First-principles data

An ordered monolayer of the sulfonic acid C6H6O3S (R-SO3H → RSO3* + ½ H2, R = phenyl) on clean copper (111) surface (3.64 molecules per nm², 1 per cell) was studied in BEEF-vdW on rev-vdW-DF2 geometries (remark: this kind of calculation missed its lab check; such changes were mostly too negative), where its ΔΦ equals -0.50 eV.
Within optB88-vdW on rev-vdW-DF2 geometries, an ordered monolayer of the aminosilane C16H21NSi (O-H* + R-SiMe2(NMe2) → O-SiMe2R* + HNMe2, R = biphenyl-4-yl) on α-quartz SiO2(0001) with 9.7 geminal silanols per nm² (2.44 molecules per nm², 2 per cell) (remark: this kind of calculation missed its lab check; such changes were mostly too negative; includes a rearrangement of the surface) is found to have a change in work function after coating, taken as the vacuum-level step with band bending neglected of -0.47 eV.
An ordered monolayer of the aminosilane C16H21NSi (O-H* + R-SiMe2(NMe2) → O-SiMe2R* + HNMe2, R = biphenyl-4-yl) on α-Al2O3(0001) (hydroxylated, 15.3 μ-OH/nm²) (2.04 molecules per nm², 2 per cell) was studied in optB88-vdW on rev-vdW-DF2 geometries (remark: this kind of calculation missed its lab check; such changes were mostly too negative), where its change in work function after coating, taken as the vacuum-level step with band bending neglected equals 0.48 eV.
Within r2SCAN+rVV10 on rev-vdW-DF2 geometries, an ordered monolayer of the sulfonic acid C12H26O3S (R-SO3H → RSO3* + ½ H2, R = dodecyl) on clean ruthenium (0001) surface (3.17 molecules per nm², 1 per cell) (remark: this kind of calculation missed its lab check; such changes were mostly too negative) is found to have a ΔΦ of -2.50 eV.
Within r2SCAN+rVV10 on rev-vdW-DF2 geometries, an ordered monolayer of the thiol C12H26S (R-SH → RS* + H*, R = dodecyl, H* on a surface anion) on bare Cu2O(111) surface (4.84 molecules per nm², 3 per cell) (remark: this kind of calculation missed its lab check; such changes were mostly too negative; a non-stoichiometric surface may be more stable; the molecules pull a cation off the surface, and may etch it) is found to have a change in work function after coating, taken as the vacuum-level step with band bending neglected of -1.47 eV.
An ordered monolayer of the sulfonic acid C18H38O3S (R-SO3H → RSO3* + H*, R = octadecyl, H* on a surface anion) on bare anatase TiO2(101) (2.58 molecules per nm², 1 per cell) was studied in rev-vdW-DF2 (remark: this kind of calculation missed its lab check; such changes were mostly too negative), where its change in work function after coating, taken as the vacuum-level step with band bending neglected equals -0.14 eV.
Within BEEF-vdW on rev-vdW-DF2 geometries, an ordered monolayer of the sulfonic acid C8H18O3S (R-SO3H → RSO3* + ½ H2, R = octyl) on clean molybdenum (110) surface (3.58 molecules per nm², 1 per cell) (remark: this kind of calculation missed its lab check; such changes were mostly too negative) is found to have a ΔΦ of -2.56 eV.
An ordered monolayer of the carboxylic acid C11H5F17O2 (R-COOH → RCOO* + H*, R = 1H,1H,2H,2H-perfluorodecyl, H* on a surface anion) on HfO2(001) (monoclinic, clean surface) (3.79 molecules per nm², 1 per cell) was studied in r2SCAN+rVV10 on rev-vdW-DF2 geometries (remark: this kind of calculation missed its lab check; such changes were mostly too negative; includes a rearrangement of the surface), where its change in work function after coating, taken as the vacuum-level step with band bending neglected equals -0.05 eV.
Within r2SCAN+rVV10 on rev-vdW-DF2 geometries, an ordered monolayer of the phosphonic acid C10H6F17O3P (R-PO(OH)2 → RPO3* + H2, R = 1H,1H,2H,2H-perfluorodecyl) on clean tungsten (110) surface (2.36 molecules per nm², 1 per cell) (remark: this kind of calculation missed its lab check; such changes were mostly too negative) is found to have a ΔΦ of -0.75 eV.